With PBEsol ΔSCF on r2SCAN+rVV10 geometries, we obtain for a C atom (bonded to O and 2 C, and to N of the surface) of intact adsorbed hexafluoroacetylacetone (enol) on bare AlN(10-10) (coverage 1.08 per nm²) (remark: not checked against measurements; at best metastable, as a reacted form is lower) a change in carbon 1s binding energy from that of carbon bonded to O and 2 C in gaseous hexafluoroacetylacetone at heavy-atom distances of 1.31, 1.36 and 1.52 Å of -0.98 eV. With r2SCAN ΔSCF on r2SCAN+rVV10 geometries, we obtain for a C atom (bonded to 3 H and N; one of 2 alike) of intact adsorbed HNMe2 on clean GaAs(110) surface (adsorbed at an areal density of 0.74/nm²) (remark: not checked against measurements) a ΔBE(C 1s) relative to C bonded to 3 H and N in HNMe2(g) of -0.25 eV, an initial-state part of the C 1s shift (relative to C bonded to 3 H and N in gaseous HNMe2) of 1.57 eV and a final-state (screening) part of the C 1s shift (relative to C bonded to 3 H and N in gaseous HNMe2) of -1.82 eV. With PBEsol ΔSCF on r2SCAN+rVV10 geometries, we obtain for a C atom (in C7H11Ru; bonded to H, 2 C and Ru) of the adsorbed product of the step O-H* + Ru(EtCp)(dmpd) → O-Ru(dmpd)* + EtCpH (dmpd = 2,4-dimethylpentadienyl) on α-cristobalite SiO2(101) with 4.9 single silanols per nm² (coverage 0.61 per nm²) (remark: not checked against measurements; the product may have lower forms) a core-level C 1s binding-energy shift (relative to C bonded to H, 2 C and Ru in gaseous Ru(EtCp)(dmpd), C-C 1.43 Å, C-Ru 2.22 Å) of 0.72 eV. Calculations on a C atom (bonded to H and 2 N; C-N 1.33 Å) of intact adsorbed 1,2,4-triazole on hydroxylated anatase TiO2(001), with 4.7 terminal OH per nm² (coverage 0.78 per nm²) with PBEsol ΔSCF on r2SCAN+rVV10 geometries (remark: not checked against measurements; the real surface's full reconstruction is left out) yield a core-level C 1s binding-energy shift (relative to C bonded to H and 2 N in gaseous triazole, 1.32 and 1.34 Å from its heavy neighbours) of -0.48 eV.